Calculated properties

Compound, Symmetry, Method, Result
ScPt4Zn3, P4/mmm, r2SCAN, net spin moment 0.0 Bohr magnetons per atom
Fe5Pd7, C2/m, r2SCAN, bulk modulus B0 176 GPa
MgZn8GeF20, C2/m, HSE06, net spin moment 0.0 Bohr magnetons per atom
Ca5Pb2O8, Immm, HSE06, computed band gap 2.3 eV